[DFT (r2SCAN)] tetragonal MnMg2BN3 (P4/mmm): max. atomic moment = 3.98 μ_B, spontaneous magnetization = 0.00 T, abs(P(EF)) = 0.0 %, energy of the lowest non-ferromagnetic order relative to the ferromagnetic state = -7.9 meV per magnetic atom